Simulation summary

tetragonal GaGeMoO6 [P4_2nm, tetragonal] by r2SCAN+U -> modulus of the germanium nuclear quadrupole coupling e²Qq/h 12.9 MHz, maximum germanium nuclear quadrupole resonance (NQR) frequency 2.11 MHz, Vzz(Mo) 10.3 ×10²¹ V/m², ηQ(Mo) 0.79, modulus of the molybdenum nuclear quadrupole coupling e²Qq/h 5.46 MHz, maximum molybdenum nuclear quadrupole resonance (NQR) frequency 1.49 MHz
tetragonal Ni2ZnGa2 [P4/mbm, tetragonal] by r2SCAN meta-GGA -> modulus of the zinc nuclear quadrupole coupling e²Qq/h 24.9 MHz, maximum zinc nuclear quadrupole resonance (NQR) frequency 7.47 MHz, Vzz(Ga) 4.80 ×10²¹ V/m², ηQ(Ga) 0.91, modulus of the gallium nuclear quadrupole coupling e²Qq/h 19.8 MHz, maximum gallium nuclear quadrupole resonance (NQR) frequency 11.2 MHz
tetragonal Sc2NbZn [P4/mmm, tetragonal] by r2SCAN meta-GGA -> modulus of the niobium nuclear quadrupole coupling e²Qq/h 15.5 MHz, maximum niobium nuclear quadrupole resonance (NQR) frequency 2.58 MHz, Vzz(Zn) -0.94 ×10²¹ V/m², ηQ(Zn) 0.00, modulus of the zinc nuclear quadrupole coupling e²Qq/h 2.77 MHz, maximum zinc nuclear quadrupole resonance (NQR) frequency 0.831 MHz
tetragonal TiNi4Al3 [P4/mmm, tetragonal] by r2SCAN meta-GGA -> modulus of the nickel nuclear quadrupole coupling e²Qq/h 3.81 MHz, maximum nickel nuclear quadrupole resonance (NQR) frequency 1.91 MHz
monoclinic ScMg2Pd2 [C2/m, monoclinic] by r2SCAN meta-GGA -> modulus of the magnesium nuclear quadrupole coupling e²Qq/h 1.80 MHz, maximum magnesium nuclear quadrupole resonance (NQR) frequency 0.515 MHz, Vzz(Pd) -6.10 ×10²¹ V/m², ηQ(Pd) 0.56, modulus of the palladium nuclear quadrupole coupling e²Qq/h 97.4 MHz, maximum palladium nuclear quadrupole resonance (NQR) frequency 27.7 MHz
tetragonal Rb2KSbSe4 [I-42m, tetragonal] by r2SCAN+rVV10 -> modulus of the potassium nuclear quadrupole coupling e²Qq/h 3.72 MHz, maximum potassium nuclear quadrupole resonance (NQR) frequency 1.86 MHz, Vzz(Sb) -0.21 ×10²¹ V/m², ηQ(Sb) 0.00, modulus of the antimony nuclear quadrupole coupling e²Qq/h 2.77 MHz, maximum antimony nuclear quadrupole resonance (NQR) frequency 0.831 MHz
monoclinic CsBeGaI4 [P2_1/m, monoclinic] by r2SCAN+rVV10 -> modulus of the beryllium nuclear quadrupole coupling e²Qq/h 0.035 MHz, maximum beryllium nuclear quadrupole resonance (NQR) frequency 0.018 MHz, Vzz(Ga) -2.34 ×10²¹ V/m², ηQ(Ga) 0.93, modulus of the gallium nuclear quadrupole coupling e²Qq/h 9.65 MHz, maximum gallium nuclear quadrupole resonance (NQR) frequency 5.47 MHz
monoclinic Ba(SCN)Cl [P2_1/m, monoclinic] by r2SCAN meta-GGA -> modulus of the sulfur nuclear quadrupole coupling e²Qq/h 36.1 MHz, maximum sulfur nuclear quadrupole resonance (NQR) frequency 18.0 MHz, Vzz(Cl) 0.99 ×10²¹ V/m², ηQ(Cl) 0.43, modulus of the chlorine nuclear quadrupole coupling e²Qq/h 1.96 MHz, maximum chlorine nuclear quadrupole resonance (NQR) frequency 1.01 MHz
C4H5GdN2O7S [P21/c] by r2SCAN+rVV10 -> modulus of the sulfur nuclear quadrupole coupling e²Qq/h 3.45 MHz, maximum sulfur nuclear quadrupole resonance (NQR) frequency 1.95 MHz
orthorhombic CrCoRh [Cmcm, orthorhombic] by r2SCAN meta-GGA -> modulus of the cobalt nuclear quadrupole coupling e²Qq/h 14.8 MHz, maximum cobalt nuclear quadrupole resonance (NQR) frequency 3.13 MHz, Vzz(Rh) -1.93 ×10²¹ V/m², ηQ(Rh) 0.62
cubic Ba2BiSbO6 [Pn-3, cubic] by r2SCAN meta-GGA -> modulus of the antimony nuclear quadrupole coupling e²Qq/h 0.242 MHz, maximum antimony nuclear quadrupole resonance (NQR) frequency 0.073 MHz, Vzz(O) 9.01 ×10²¹ V/m², ηQ(O) 0.03, modulus of the oxygen nuclear quadrupole coupling e²Qq/h 5.58 MHz, maximum oxygen nuclear quadrupole resonance (NQR) frequency 1.67 MHz
orthorhombic KAg2TaSe4 [Ama2, orthorhombic] by r2SCAN+rVV10 -> modulus of the tantalum nuclear quadrupole coupling e²Qq/h 345 MHz, maximum tantalum nuclear quadrupole resonance (NQR) frequency 73.9 MHz